Simulation summary

According to r²SCAN+rVV10 shifted to the HSE06 gap, Na3LaNp2Te6 (space group C2/m) has a n∞ of 2.61, a high-frequency dielectric constant of 6.79, a n at 589 nm of 3.13, a double refraction at long wavelengths of 0.286, a birefringence at 589 nm of 0.783 and a direct absorption onset at α = 1 μm⁻¹ of 1.92 eV.
According to r²SCAN shifted to the HSE06 gap with spin–orbit coupling, RbKPtC₂ (space group P3m1, trigonal) has a n∞ of 2.58, a high-frequency dielectric constant of 6.66, a n at 589 nm of 3.09, a double refraction at long wavelengths of 1.581, a birefringence at 589 nm of 2.564 and a direct absorption onset at α = 1 μm⁻¹ of 1.43 eV.
According to r²SCAN+rVV10 shifted to the HSE06 gap, Ra₂OAtF (space group C2/m, monoclinic) has a n∞ of 1.90, a high-frequency dielectric constant of 3.62, a n at 589 nm of 1.95, a double refraction at long wavelengths of 0.034, a birefringence at 589 nm of 0.042 and a constringence of 25.
At the r²SCAN shifted to the HSE06 gap level, NaH₂PO₄·2H₂O (space group P2₁2₁2₁, orthorhombic) shows a n∞ of 1.47, a high-frequency dielectric constant of 2.16, a n at 589 nm of 1.48, a double refraction at long wavelengths of 0.044, a birefringence at 589 nm of 0.045 and a constringence of 86. As measured, it has a refractive index of 1.4629 (single value).
At the r²SCAN+rVV10 shifted to the HSE06 gap level, Na₂TlNpCl₆ (space group R3, rhombohedral) shows a n∞ of 1.71, a high-frequency dielectric constant of 2.94, a n at 589 nm of 1.74, a double refraction at long wavelengths of 0.002, a birefringence at 589 nm of 0.005 and a constringence of 38.
At the r²SCAN+rVV10 shifted to the HSE06 gap level, C₂H₄AgN₃S₂ (space group P2₁/c, monoclinic) shows a n∞ of 1.98, a high-frequency dielectric constant of 3.91, a n at 589 nm of 2.04, a double refraction at long wavelengths of 0.138, a birefringence at 589 nm of 0.155 and a constringence of 21.
According to r²SCAN+rVV10 shifted to the HSE06 gap, Na₂Ca₂US₆ (space group C2/m, monoclinic) has a n∞ of 2.26, a high-frequency dielectric constant of 5.09, a n at 589 nm of 2.44, a double refraction at long wavelengths of 0.120, a birefringence at 589 nm of 0.172 and a direct absorption onset at α = 1 μm⁻¹ of 2.79 eV.
At the r²SCAN shifted to the HSE06 gap level, Ba₃SrNb₂O₉ (space group P6₃/m, hexagonal) shows a n∞ of 1.96, a high-frequency dielectric constant of 3.85, a n at 589 nm of 2.00, a double refraction at long wavelengths of 0.072, a birefringence at 589 nm of 0.078 and a constringence of 35.